Calculated properties

crystal; space group; case; functional; remark; result
Mo(110)-(2×1)-O (θ = 1/2, 3-fold hollow sites); -; "surface Mo atom (bonded to 2 O and 10 Mo, and to C of the adsorbate; 1.1 Å below the adsorbate-free surface's top heavy atom) beside intact adsorbed CF2, coverage 0.89 per nm²"; r²SCAN on r²SCAN+rVV10 geometries; -; "Bader charge on Mo in the ground state 0.80 e; final-state partial charge on Mo from Bader analysis, including the charge of the core hole 0.32 e"
wurtzite GaN; P63mc; As on N's site next to As on N's site, net spin 1 μB at charge +1 and 0 μB at charge 0; DD-r²SCAN + one-dimensional multiphonon theory with HSE06 coupling; "from an extrapolated curve; such values missed their lab check badly, and real capture can be far faster"; σ_p(T = 300 K) for direct multiphonon capture of a hole at a defect of charge 0 3e-18 cm²
a-InGaZnO (In:Ga:Zn = 3:1:1); -; "O atom (bonded to 3 In and 1 Zn; 3.78 Å from the defect) at interstitial H (charge -1; as a hydroxyl; nearest metals In at 2.4 Å, In at 2.7 Å, In at 2.7 Å, In at 3.0 Å and Ga at 3.2 Å)"; LAK on r²SCAN geometries; "such values missed their lab check; a learned potential made the glass; the structure isn't a minimum in HSE06; it may ionize in a larger cell; metals trap two of the electrons, and in HSE06 such forms are almost never as stable as charge +1"; ¹⁷O QCC (C_Q) -2.50 MHz
wurtzite ZnO; P63mc; Sb on Zn's site, net spin 1 μB at charge +2 and 0 μB at charge +1; HSE06 hybrid DFT; one charge is never the lowest (negative U); "total mass-weighted distortion ΔQ (+2/+1) 4.43 amu^½ Å; max. atomic displacement, +2/+1 0.28 Å"
Si3H8* → SiH3SiH2SiH2* + H* on the Si-terminated tetragonal WSi2(112) surface with 4.0 N(CH3)2/nm² preadsorbed; -; 1.24 nm² cell; harmonic transition-state theory on RPBE//rev-vdW-DF2; the reactant is unbound in this method, so this means little; "log10 k_fwd (s⁻¹) at 200 °C -2.9; log10 k_fwd (s⁻¹) at 300 °C -0.4; log10 k_fwd (s⁻¹) at 400 °C 1.4"
β-Ga2O3; C2/m; Li on Ga's site next to S on O's site, charge -1, spin 1/2, on the Ga site with 4 O at a mean 1.84 Å and the O site with 3 Ga at a mean 1.91 Å, about Cs symmetry, nucleus: S with 2 Ga at 2.30 Å and 1 Li at 2.37 Å, part of the defect and with the most spin; r²SCAN on HSE06 geometries; this charge is never the stable one; "³³S quadrupolar coupling constant C_Q -31.8 MHz; local spin population from Voronoi analysis 0.696 electrons"
amorphous SiO2 surface model (OH coverage = 4.1 nm⁻²); -; "band of the bend of OH bonded to Hf (mixed with the torsion of OH bonded to Si; one mode per cell) at the reacting site before the step O-H* + O-Hf(OH)3* → (O)2Hf(OH)2* + H2O (earlier: HfCl4 binds at O-H and loses Cl as HCl, then H2O replaces the grafted group's Cl with OH, releasing HCl (three times)), 1.5 nm² cell"; rev-vdW-DF2; "not checked against measurements; one small patch, and a learned potential made the glass; less sure, as it couples to atoms that were held"; surface-normal component of the infrared intensity per cell 0.4 km/mol
unsupported 6-cation-layer Hf0.5Zr0.5O2 (-111) slab cleaved from the monoclinic P21/c phase; -; Hf and Zr in alternate planes, bare, doped with 1 Ce for Hf per 44 Å² cell, dopants in the second cation layer; r²SCAN+rVV10; this method missed its lab check; Ce segregation energy from the middle of the slab, negative values favourable -0.029 eV per Ce
clean adatom-covered Si(111)-(2×2) surface; -; "reaction H2S(g) → SH* + H* (dissociative adsorption; SH goes to the Si adatom and H to the Si rest atom) at an adatom and the nearest rest atom (bare Si and bare Si), 1.54 nm² cell"; transition-state theory on r²SCAN+rVV10; this method missed its lab check on barriers; "lg(r/s⁻¹) per free surface site, gas → TS, 1 Torr, 400 °C 4.5; lg(r/s⁻¹) per free surface site, gas → TS, 1 Torr, 600 °C 4.0; lg(r/s⁻¹) per free surface site, gas → TS, 1 Torr, 800 °C 3.7; lg(r/s⁻¹) per free surface site, gas → TS, 1 Torr, 1000 °C 3.5"
the reaction HCl* + O* → OH* + Cl* on Rh(100); -; -; harmonic transition-state theory on RPBE//rev-vdW-DF2; "no saddle, as the path falls straight to the products; a reactant or product has no intact minimum"; log10(k_rev/s⁻¹) at 300 °C, per site at unit coverages 0.6
reaction Ni(tmeda)Cl2* + AlI3* → Ni(tmeda)Cl* + AlClI3* on Al-terminated NiAl(100); -; tmeda: tetramethylethylenediamine; harmonic transition-state theory on optB88-vdW//rev-vdW-DF2; "the same calculation in rev-vdW-DF2 missed its lab check on barriers; an adsorbate has partly split; the barrier may be far too high, as the path may not begin at the reactant's lowest pose; only an estimate, as no saddle converged; further bonds break past the saddle"; log10(k_rev/s⁻¹) at 300 °C, per site at unit coverages 6.7
the aqueous equilibrium [B(C4H4O6)(OH)] + H2O ⇌ [B(C4H4O6)(OH)2]⁻ + H⁺; -; ligand, in any protonation state: L-tartrate; DLPNO-CCSD(T)/CBS//B3LYP-D4 plus ωB97M-V/SMD solvation with no outer waters and a literature proton hydration energy; "the same calculation in ωB97M-V/SMD missed its lab check; the method's mean absolute error on like measurements is 4.4 log units"; −log K_a at 25 °C 1.8
Cl/W(110) at a coverage of 7.1 atoms/nm²; -; recoil ejection of W from the surface, kick along the outward normal to the W atom, which has 10 W-W and 2 W-Cl bonds to the surface and lies 1.93 Å below the highest atom, 0.85 nm² cell at 0 K; r2SCAN meta-GGA; -; "mean length of its W-W bonds to the surface before the kick 2.91 Å; ⟨d(W-Cl)⟩ to the surface before the kick 2.67 Å; Bader effective charge of the struck tungsten atom before momentum transfer 0.23 e; average QTAIM charge of the Cl atoms directly bonded to it before the impulse -0.58 e; average QTAIM charge of the W atoms directly bonded to it before the impulse 0.16 e"
Ru-doped Σ9 (221)[1-10] symmetric tilt grain boundary of fcc Ir; -; substituting for Ir 3.7 Å from the boundary plane, one solute atom per 0.89 nm²; r2SCAN meta-GGA; this method missed its lab check; E_seg relative to a substitutional site in bulk Ir (negative if bound) -0.06 eV
elementary step Si2Cl6* → SiCl2SiCl3* + Cl* on the Si termination of CoSi2(111) at 5.4 nm⁻² Co precoverage; -; 1.12 nm² cell; optB88-vdW//rev-vdW-DF2; "the same calculation in rev-vdW-DF2 missed its lab check on clean surfaces' barriers; the saddle is mainly another motion than the bond's breaking; it binds differently on the clean surface"; change in transition-state energy from the clean surface, with both energies relative to the gas -1.41 eV
splitting in aqueous solution, by the F⁻ anion with the NH4⁺ cation, of the Si–N bond in the Si(NHSiH3)(NH2)2-NH2 cluster used to model silicon nitride; -; 3 further explicit waters, etchant at 1 mol/L, its parts already together, associative path; LC-ωPBE-D3(BJ)/SMD//B3LYP-D4; "this method missed its lab check; ωB97M-V's Si-N barriers are far below those from measured etch rates"; "ΔG‡(25 °C, largest rise from reactants or any earlier minimum) 41.3 kJ/mol; common logarithm of the transition-state theory (TST) rate per bond per second with 1 molar pre-associated etchant at 25 °C 5.6"